Simulation summary

InGaZnO₄ (amorphous, low density, 5.53 g/cm³), Zn atom (bonded to 4 O; 3.84 Å from the defect) at an O vacancy (charge 0; the missing O was bonded to 2 Ga and 3 Zn; nearest metals Zn at 1.7 Å, Ga at 1.7 Å, Ga at 2.3 Å, Zn at 2.4 Å and Zn at 2.5 Å)
functional: LAK on r²SCAN geometries
remark: such values missed their lab check; a learned potential made the glass; the sign means little, as η is near 1
quadrupole coupling C_Q of ⁶⁷Zn: 17.0 MHz

amorphous In-Ga-Zn oxide (In:Ga:Zn = 5:1:3), Zn atom (bonded to 4 O; to 5 O without the defect; 3.17 Å from the defect) at an O vacancy holding two H (charge 0; as two H on metals; the missing O was bonded to 3 In and 1 Zn; nearest metals In at 2.0 Å, In at 2.5 Å, Zn at 2.5 Å, In at 2.7 Å and In at 2.8 Å)
functional: LAK on r²SCAN geometries
remark: such values missed their lab check; a learned potential made the glass; includes a lasting rearrangement of the glass
quadrupole coupling C_Q of ⁶⁷Zn: 26.4 MHz

amorphous multicomponent oxide with In, Ga and Zn cations in a mole ratio of 1:2:1, Zn atom (bonded to 4 O; to 5 O without the defect; 3.63 Å from the defect) at an O vacancy holding two H (charge +2; as one H on metal and a hydroxyl; the missing O was bonded to 1 In, 2 Ga and 1 Zn; nearest metals Ga at 1.7 Å, Ga at 2.2 Å, In at 2.4 Å, Zn at 2.5 Å and Zn at 3.6 Å)
functional: LAK on r²SCAN geometries
remark: such values missed their lab check; a learned potential made the glass; the sign means little, as η is near 1
quadrupole coupling C_Q of ⁶⁷Zn: 31.9 MHz

amorphous multicomponent oxide with In, Ga and Zn cations in a mole ratio of 1:3:6, Zn atom (bonded to 4 O; 3.65 Å from the defect) at an O vacancy holding one H (charge +1; as H on metal; the missing O was bonded to 1 In and 2 Zn; nearest metals Zn at 1.9 Å, In at 2.1 Å, Zn at 2.4 Å, Zn at 3.0 Å and Zn at 3.0 Å)
functional: HSE06 on r²SCAN geometries
remark: such values missed their lab check; a learned potential made the glass
quadrupole coupling C_Q of ⁶⁷Zn: 25.2 MHz

amorphous In-Ga-Zn oxide (In:Ga:Zn = 1:1:4), Zn atom (bonded to 4 O; 3.38 Å from the defect) at an O vacancy holding one H (charge -1; as H on metal; the missing O was bonded to 1 Ga and 2 Zn; nearest metals Zn at 1.6 Å, Zn at 1.7 Å, Zn at 2.1 Å, Zn at 2.2 Å and Zn at 3.3 Å)
functional: LAK on r²SCAN geometries
remark: such values missed their lab check; a learned potential made the glass; it may ionize in a larger cell; metals trap two of the electrons, and in HSE06 such forms are almost never as stable as charge +1; includes a lasting rearrangement of the glass
quadrupole coupling C_Q of ⁶⁷Zn: 18.6 MHz

amorphous In-Zn oxide (In:Zn = 1:3), Zn atom (bonded to 4 O; 2.99 Å from the defect) at interstitial H (charge -1; as H on metal; nearest metals Zn at 1.7 Å, Zn at 1.8 Å, In at 2.7 Å, Zn at 2.7 Å and Zn at 2.9 Å)
functional: HSE06 on r²SCAN geometries
remark: such values missed their lab check; a learned potential made the glass; usually not the lowest form at this charge
quadrupole coupling C_Q of ⁶⁷Zn: -19.5 MHz

amorphous In-Zn oxide (In:Zn = 1:5), Zn atom (bonded to 4 O at 1.91 to 1.98 Å) (the lower in coupling of 2 such), defect-free, quenched sample 2
functional: r²SCAN
remark: such values missed their lab check; a learned potential made the glass
quadrupole coupling C_Q of ⁶⁷Zn: 12.6 MHz
field-gradient asymmetry η: 0.48

amorphous In-Ga-Zn oxide (In:Ga:Zn = 5:1:6), Zn atom (bonded to 4 O; 3.86 Å from the defect) at interstitial H (charge -1; as H on metal; nearest metals Zn at 1.7 Å, Zn at 1.7 Å, Zn at 1.8 Å, In at 2.9 Å and Zn at 3.3 Å)
functional: LAK on r²SCAN geometries
remark: such values missed their lab check; a learned potential made the glass; usually not the lowest form at this charge; includes a lasting rearrangement of the glass
quadrupole coupling C_Q of ⁶⁷Zn: 28.3 MHz

amorphous indium zinc oxide with an atomic In:Zn ratio of 2:1, Zn atom (bonded to 4 O; 3.37 Å from the defect) at an O vacancy (charge 0; the missing O was bonded to 3 In; nearest metals In at 1.4 Å, In at 2.1 Å, In at 2.4 Å, In at 3.3 Å and In at 3.3 Å)
functional: HSE06 on r²SCAN geometries
remark: such values missed their lab check; a learned potential made the glass
quadrupole coupling C_Q of ⁶⁷Zn: 9.8 MHz

amorphous In-Ga-Zn oxide (In:Ga:Zn = 1:1:2), Zn atom (bonded to 4 O; 2.36 Å from the defect) at interstitial H (charge +1; as a hydroxyl; nearest metals Ga at 2.3 Å, Zn at 2.4 Å, Zn at 2.5 Å, Zn at 2.6 Å and In at 3.1 Å)
functional: LAK on r²SCAN geometries
remark: such values missed their lab check; a learned potential made the glass
quadrupole coupling C_Q of ⁶⁷Zn: -16.9 MHz

amorphous gallium zinc oxide with an atomic Ga:Zn ratio of 1:5, Zn atom (bonded to 4 O; 3.74 Å from the defect) at interstitial H (charge -1; as a hydroxyl; nearest metals Zn at 2.4 Å, Zn at 2.4 Å, Zn at 2.6 Å, Zn at 2.6 Å and Zn at 2.7 Å)
functional: LAK on r²SCAN geometries
remark: such values missed their lab check; a learned potential made the glass; metals trap two of the electrons, and in HSE06 such forms are almost never as stable as charge +1; includes a lasting rearrangement of the glass; the sign means little, as η is near 1
quadrupole coupling C_Q of ⁶⁷Zn: -22.7 MHz

amorphous gallium zinc oxide with an atomic Ga:Zn ratio of 1:1, Zn atom (bonded to 5 O; 3.71 Å from the defect) at interstitial H (charge -1; as H on metal; nearest metals Zn at 1.6 Å, Ga at 2.6 Å, Zn at 2.6 Å, Zn at 3.0 Å and Ga at 3.1 Å)
functional: r²SCAN
remark: such values missed their lab check; a learned potential made the glass; usually not the lowest form at this charge
quadrupole coupling C_Q of ⁶⁷Zn: 15.3 MHz
field-gradient asymmetry η: 0.40

amorphous indium zinc oxide with an atomic In:Zn ratio of 1:1, Zn atom (bonded to 4 O; 3.80 Å from the defect) at an O vacancy (charge +2; the missing O was bonded to 2 In and 2 Zn; nearest metals Zn at 2.1 Å, In at 2.3 Å, In at 2.5 Å, Zn at 3.0 Å and Zn at 3.1 Å)
functional: r²SCAN
remark: such values missed their lab check; a learned potential made the glass
quadrupole coupling C_Q of ⁶⁷Zn: -8.7 MHz
field-gradient asymmetry η: 0.69

amorphous In-Ga-Zn oxide (In:Ga:Zn = 2:2:1), Zn atom (bonded to 5 O; 2.55 Å from the defect) at interstitial H (charge +1; as a hydroxyl; nearest metals Ga at 2.4 Å, Zn at 2.5 Å, Ga at 2.5 Å, Ga at 2.8 Å and In at 2.9 Å)
functional: r²SCAN
remark: such values missed their lab check; a learned potential made the glass; includes a lasting rearrangement of the glass
quadrupole coupling C_Q of ⁶⁷Zn: 15.1 MHz
field-gradient asymmetry η: 0.35

amorphous In-Ga-Zn oxide (In:Ga:Zn = 2:1:2), Zn atom (bonded to 4 O at 1.91 to 1.99 Å), defect-free, quenched sample 2
functional: LAK on r²SCAN geometries
remark: such values missed their lab check; a learned potential made the glass
quadrupole coupling C_Q of ⁶⁷Zn: -16.5 MHz

amorphous In-Ga-Zn oxide (In:Ga:Zn = 3:1:2), Zn atom (bonded to 4 O at 1.97 to 2.05 Å), defect-free, quenched sample 2
functional: r²SCAN with semicore states
remark: such values missed their lab check; a learned potential made the glass
quadrupole coupling C_Q of ⁶⁷Zn: 17.2 MHz

amorphous multicomponent oxide with In, Ga and Zn cations in a mole ratio of 4:2:3, Zn atom (bonded to 4 O; to 5 O without the defect; 2.26 Å from the defect) at an O vacancy holding one H (charge +1; as H on metal; the missing O was bonded to 3 In and 1 Zn; nearest metals In at 2.1 Å, In at 2.3 Å, Zn at 2.3 Å, In at 2.4 Å and Zn at 3.2 Å)
functional: LAK on r²SCAN geometries
remark: such values missed their lab check; a learned potential made the glass
quadrupole coupling C_Q of ⁶⁷Zn: -24.2 MHz

amorphous Ga-Zn oxide (Ga:Zn = 1:2), Zn atom (bonded to 4 O; 3.13 Å from the defect) at an O vacancy (charge +2; the missing O was bonded to 2 Ga and 2 Zn; nearest metals Zn at 1.6 Å, Zn at 2.1 Å, Ga at 2.4 Å, Ga at 2.9 Å and Zn at 3.1 Å)
functional: r²SCAN
remark: such values missed their lab check; a learned potential made the glass; includes a lasting rearrangement of the glass
quadrupole coupling C_Q of ⁶⁷Zn: -10.1 MHz
field-gradient asymmetry η: 0.43

amorphous In-Zn oxide (In:Zn = 1:2), Zn atom (bonded to 4 O; to 5 O without the defect; 3.31 Å from the defect) at an O vacancy holding one H (charge -1; as H on metal; the missing O was bonded to 2 In and 2 Zn; nearest metals Zn at 1.9 Å, Zn at 2.0 Å, In at 2.2 Å, In at 2.4 Å and Zn at 3.3 Å)
functional: HSE06 on r²SCAN geometries
remark: such values missed their lab check; a learned potential made the glass; it may ionize in a larger cell; metals trap two of the electrons, and in HSE06 such forms are almost never as stable as charge +1
quadrupole coupling C_Q of ⁶⁷Zn: -17.8 MHz

amorphous In-Ga-Zn oxide (In:Ga:Zn = 4:1:1), Zn atom (bonded to 4 O and 1 H; to 4 O without the defect; 2.24 Å from the defect) at interstitial H (charge -1; as H on metal; nearest metals In at 1.8 Å, In at 2.1 Å, Zn at 2.2 Å, Zn at 2.8 Å and Ga at 3.0 Å)
functional: HSE06 on r²SCAN geometries
remark: such values missed their lab check; a learned potential made the glass; the structure isn't a minimum in HSE06; usually not the lowest form at this charge; the sign means little, as η is near 1
quadrupole coupling C_Q of ⁶⁷Zn: -26.5 MHz